Calculations on tetragonal Cs₂ZnCl₄F (P4/mmm, no. 123) with SevenNet-l3i5 (machine-learned potential) (remark: doubtful: the cell and its end members may not have kept one structure) yield an energy of mixing from Cs2ZnF5 and Cs2ZnCl5 in the P4/mmm structure of -6.671 meV/atom.